monoclinic hafnium(IV) oxide [P2_1/c, no. 14], iridium substitutional on hafnium, charge -2, spin 1/2, about C1 symmetry, nucleus: Hf with 7 O at 2.05 to 2.27 Å and 1 Ir at 2.85 Å, 2.85 Å from the atom with the most spin
functional: r2SCAN on HSE06 geometries
remark: this charge is never the stable one
∫(ρ↑ − ρ↓) dV over the atom's Voronoi cell: -0.004 electrons